Calculated properties

MgV2Se4 (C2/m) / PET-OMat-S (machine-learned potential) (remark: without LO-TO splitting) / top zone-centre optical mode 333 cm⁻¹